First-principles data

[DD-r2SCAN] HfZrO4 (Pc), W on Hf's site next to interstitial H, net spin 1 μB at charge 0 and 2 μB at charge -1, in a metastable form at charge -1 (remark: the host also self-traps holes; such values missed their lab check): vertical transition energy for radiative hole capture, initial charge state -1 = 3.03 eV, E_abs for hole photoemission to the valence band from q = 0 (vertical) = 6.20 eV
[HSE06] bixbyite yttrium oxide, Ge_Y defect, Y site in a shell of 6 O, mean radius 2.28 Å, charge states -2 and -3 with net moments of 1 μB and 0 μB respectively (remark: the host also self-traps holes; such energies were too low in their lab check): vertical transition energy for radiative hole capture, initial charge state -3 = 4.36 eV